Calculated properties

[rev-vdW-DF2] cyclo[C(CH)CHCHCHCH] surface species on rhodium (111): nearest surface Rh distance from adsorbate C = 2.04 Å, largest C-C bond length inside the adsorbate = 1.49 Å